Simulation summary

formula, space group, theory, result
La₁₂Fe₆Bi, "Im3̄, #204", r²SCAN, magnetisation 0.052 T; spin polarisation at Fermi level -12 %
FrEuBr₃, "Cmcm, #63", r2SCAN+rVV10, magnetisation 0.43 T
Fe₆Al₂C, "P4/mmm, #123", r²SCAN, magnetisation 0.62 T; spin polarisation at Fermi level -12 %
Cs₂PuO₂Br₄, "C2/m, #12", r2SCAN+rVV10, magnetisation 0.081 T
NaPa₂UO₈, "F222, #22", r²SCAN, magnetisation 0.076 T
LaCo₄Ga₈, "I4/mmm, #139", r²SCAN, magnetisation 0.32 T; spin polarisation at Fermi level -37 %
NiIr, "Pnma, #62", r²SCAN, magnetisation 0.25 T; spin polarisation at Fermi level -13 %
YSc₈, "I4/mmm, #139", r²SCAN, magnetisation 0.41 T; spin polarisation at Fermi level 40 %
Cs2CrPu3O12, R-3m, r²SCAN, magnetisation 0.31 T
EuScGe₂O₇, "C2, #5", r²SCAN, magnetisation 0.48 T
Pb2Mn2CrO9, P-1, r2SCAN+U, magnetisation 0.38 T
Tl₂EuP₂S₇, "P1̄, #2", r2SCAN+rVV10, magnetisation 0.24 T; spin polarisation at Fermi level 85 %
La₃AgIn₂, "P4/mmm, #123", r²SCAN, magnetisation 0.026 T; spin polarisation at Fermi level -8 %
K₂Co(CO₃)₂·4H₂O, "P2₁/c, #14", r2SCAN+U+rVV10, magnetisation 0.15 T
Zn4CrSe5, Cm, r²SCAN, magnetisation 0.20 T; spin polarisation at Fermi level 100 %
AgCu2F4, C2/c, r²SCAN, magnetisation 0.13 T; spin polarisation at Fermi level -100 %
Ag₄InF₈, "R3̄m, #166", r²SCAN, magnetisation 0.052 T; spin polarisation at Fermi level -100 %
Cr₂FeCo₉, "P4/mmm, #123", r²SCAN, magnetisation 0.91 T; spin polarisation at Fermi level -81 %
Fe₂Pt₃Au, "P4/mmm, #123", r²SCAN, magnetisation 0.98 T; spin polarisation at Fermi level -54 %
Y₄RuAl, "C2/c, #15", r²SCAN, magnetisation 0.025 T; spin polarisation at Fermi level -2 %
CaNi₄Zn, "P6̄m2, #187", r²SCAN, magnetisation 0.16 T; spin polarisation at Fermi level -62 %
Y₅Ga₆, "Cmmm, #65", r²SCAN, magnetisation 0.055 T; spin polarisation at Fermi level 35 %
CsNa₂(CO₃)₂, "C2/m, #12", r²SCAN, magnetisation 0.070 T; spin polarisation at Fermi level -100 %
Ba₅Rh, "Pmma, #51", r²SCAN, magnetisation 0.004 T; spin polarisation at Fermi level 2 %